{"compound": "gaseous Si(NMe2)2(OEt)", "system": "name: bis(dimethylamido)(ethoxo)silicon", "method": "ωB97M-V//ωB97X-D3(BJ)", "vacated-MO fraction outside the free atoms' occupied AO shells (vertical ionization) [%]": 5, "rms radius of the hole orbital for vertical ionization [Å]": 1.8}
{"compound": "gaseous Ta(SiMe3)F4", "system": "name: tetrafluoro(trimethylsilyl)tantalum", "method": "ωB97M-V//ωB97X-D3(BJ)", "vacated-MO fraction outside the free atoms' occupied AO shells (vertical ionization) [%]": 5, "rms radius of the hole orbital for vertical ionization [Å]": 1.9}
{"compound": "gaseous W(SiMe3)F5", "system": "name: pentafluoro(trimethylsilyl)tungsten", "method": "ωB97M-V//ωB97X-D3(BJ)", "vacated-MO fraction outside the free atoms' occupied AO shells (vertical ionization) [%]": 6, "rms radius of the hole orbital for vertical ionization [Å]": 1.9}